Calculated properties

| formula | space group | functional | calculated smallest direct gap [eV] |
|---|---|---|---|
| AlMg$_2$O$_8$Sc$_3$ | R-3m | HSE | 6.112 |